Calculated properties

single Al adatom at a B-type step on Al(111) with Ta in every other edge site / transition-state theory on RPBE with r2SCAN+rVV10's prefactor (remark: the same calculation in r2SCAN+rVV10 missed its lab check on barriers; the added element's arrangement is assumed; the prefactor is assumed, and may be tenfold off; only a scale, as the barrier is under 3 kT) / exchange rate per path for step descent at 250 °C: 1.7e+11 s⁻¹ / exchange rate per path for step descent at 400 °C: 3.2e+11 s⁻¹